{"formula": "orthorhombic HfCoSi", "sg": "Pnma, #62", "case": "(001) face, film thickness 14.0 Å", "xc": "DFT-LDA", "work function [eV]": 3.91}